Simulation summary

## otherwise hydrogen-covered silicon (110) face, band of the Si-H stretch of SiH2 bonded to Cl and Ge (2 modes per cell) at the reacting site before the step SiH2Cl* → SiH* + HCl(g) (at two bonded surface atoms (Ge-SiH2Cl and Ge-H)), 1.3 nm² cell
GGA-PBEsol results
remark: not checked against measurements; rough, from few k-points
IR intensity per cell summed over both in-plane directions: 280 km/mol

## OH-terminated α-cristobalite SiO2(101) with 4.9 single Si-OH groups per nm², band of the O-H stretch of weakly hydrogen-bonded OH bonded to Si (one mode per cell) at the reacting site after the step Mo(CO)6 → Mo(CO)5* + CO, 1.6 nm² cell
GGA-PBEsol results
remark: not checked against measurements; the product may have lower forms; rough, from few k-points
IR intensity per cell summed over both in-plane directions: 130 km/mol